Simulation summary

(101)-oriented YMnRuGe2 surface in I-4m2, top layer Mn, then Ge by r²SCAN => work function φ 4.10 eV